Computed values

monoclinic HfTa₂CrC₄ (C2/m) by SOGGA -> density of states within about 0.2 eV of the Fermi level 0.284 states/eV per atom, spin polarisation near the Fermi level -5.77 %, largest spin moment on one atom 2.129 μB
tetragonal Ta₅WCr₄ (P4/mmm), at 3 gigapascals by HISS -> density of states within about 0.2 eV of the Fermi level 0.811 states/eV per atom
tetragonal SrAuTeF (P4/nmm) by PBEsol+D3 (remark: doubtful: the cell is unstable against strain in DFT) -> shear modulus (Hill average) 14.42 GPa, Young's modulus (Hill average) 40.30 GPa, elastic constant C11 108.7 GPa, elastic constant C12 39.90 GPa, elastic constant C13 56.57 GPa, elastic constant C33 73.43 GPa
hexagonal ZrPo (P6₃/mmc), [11̄00] axis strained by +1.5%, remaining dimensions unchanged by r²SCAN+SOC -> density of states within about 0.2 eV of the Fermi level 0.344 states/eV per atom
trigonal Na₂PtF₆ (P3̄m1) by HSE06@PBE -> calculated band gap 4.5 eV
monoclinic Rb₂Ga₂As₂O (C2/m), keeping the Rb₂In₂As₂O lattice by revM11 -> calculated smallest direct gap 5.054 eV, median energy of the optical transitions 8.867 eV
monoclinic Cd₃Bi₂S₂Cl₈ (C2/m) by rev-vdW-DF2 -> hole mass (harmonic mean over directions) 1.708 m_e
orthorhombic MoPt₂ (Immm), +1% (010) biaxial strain by HSE06 -> density of states within about 0.2 eV of the Fermi level 0.486 states/eV per atom, mean Fermi velocity 6.355 10⁵ m/s, energy relative to the unstrained cell 3.725 meV/atom, mean in-plane stress, positive in tension 4.061 GPa
tetragonal KAu₂P (I4̄2d), +1.5% (001) biaxial strain by TPSS (remark: doubtful) -> mean electron mass 0.17 m_e
trigonal Ta₄Al₂CN (P3̄1m) by GGA-PBEsol -> density of states within about 0.4 eV of the Fermi level 0.379 states/eV per atom
monoclinic Pd₅AuC₂ (C2) by GGA-PBEsol -> volume 13 Å³/atom
monoclinic C₆Cl₂N₄S₂ (P2₁/c), at 6 gigapascals by r²SCAN+SOC -> mean electron mass 1.27 m_e
monoclinic Na₂ZnSiS₄ (Pc) by r²SCAN -> density 2.505 g/cm³, mean distance to the nearest neighbour 2.303 Å, lattice constant a 6.226 Å, lattice constant b 6.329 Å, lattice constant c 10.93 Å, β of the conventional cell 124.5 °
rhombohedral Na₂InBiI₆ (R3) by PET-OMat-S (machine-learned potential) -> lowest optical phonon at the zone centre (negative if imaginary) 29.12 cm⁻¹
monoclinic Fe₂Pt₃Cu₂ (C2/m) by HSE06 -> net moment 1.1 μB/atom
orthorhombic Mn₂Fe₄CoNi₅ (Pmm2) by r²SCAN (remark: doubtful: it includes the strain energy of another functional's geometry) -> energy of formation 0.0 eV/atom